## Li2HgGeS2Se2 [Fmm2, orthorhombic], +2% (001) biaxial strain
LDA results
conduction-band effective mass: 0.16 m_0